rhombohedral LuAlB$_{2}$O$_{6}$ in R-3, gap: G0W0 by the Bethe-Salpeter equation (on r2SCAN's bands) → binding energy of the lowest singlet exciton by the Bethe-Salpeter equation 2.795 eV, height of the first bright exciton above the lowest singlet 226 meV, separation of the lowest singlet from the first that isn't dark 111 meV, total oscillator strength of the first bright exciton 0.18 per nm³, best-polarised oscillator strength of the first bright exciton 0.3 per nm³, height of the lowest singlet exciton above the lowest triplet 347.2 meV
orthorhombic OsReMo in Ama2 by r²SCAN → energy of formation 0.10 eV/atom
tetragonal AlReFe$_{2}$ in P4/mmm by r²SCAN → theoretical band gap 0.00 eV
trigonal InTl$_{2}$NaF$_{6}$ in P-3m1 by PBE0 → energy of formation -2.34 eV/atom
tetragonal Fe$_{3}$Ag$_{2}$O$_{2}$F$_{7}$ in P4/mmm by r2SCAN+U → energy of formation -1.95 eV/atom
tetragonal ordered Rb$_{2.5}$Na$_{0.5}$I$_{2}$ in I4/m by r2SCAN+rVV10 → volume 52.2 Å³/atom
orthorhombic NiMnNdGe$_{2}$ in Cccm by r²SCAN → density 7.56 g/cm³, energy above competing phases 23 meV/atom, states at Fermi level 0.44 per eV per atom
triclinic ZnAgF$_{5}$ in P-1 by r²SCAN → energy to give off F2 1.38 eV per molecule, mass that the first step gives off as F2 3.5 %